Computed values

When L12 VRh3 (+0.8% (001) biaxial strain) is calculated with PBEsol+SOC, the mean Fermi velocity ⟨v_F⟩ is 4.639 10⁵ m/s.
When Ba2GeS3 in C2/c is calculated with DFT-PBEsol (remark: doubtful), the refractive index at 193 nm is 1.808.